| Compound | Method | Result |
|---|---|---|
| I4/mmm Ca4As2O(101) on P-421m BaTe3(100) | r²SCAN+rVV10 | work of separation 1.08 J/m²; shortest distance across 2.64 Å; interface dipole -1.91 eV |
| P4/mmm MnIr(110)/Pm-3m TmMg(110), lattice match 4 | r²SCAN+rVV10 | work of separation 3.63 J/m²; shortest distance across 2.58 Å; contact potential 1.07 eV |